Simulation summary

Calculations on Mg3ZnO4 (P-6m2) (+3% uniaxial strain along [11-20]) with rigid-ion Morse (force field) yield a strain energy of 1.444 meV/atom and an axial stress under uniaxial loading (tensile positive) of 1.323 GPa. With PBEsol, we obtain for AgAlSe2 (No. 156) (+1.5% strain applied along the [1-100] axis) a lowest zone-center optical phonon frequency (negative if imaginary) of 50.79 cm-1. Calculations on AgTeS (No. 1) with PBEsol (remark: doubtful) yield an average high-frequency dielectric constant of 19.38 and a n∞ (orientational average) of 4.402. With PBEsol, we obtain for Co2HfGe2 (No. 139) (remark: without LO-TO splitting) a highest-frequency Γ mode without LO–TO splitting of 340 cm-1.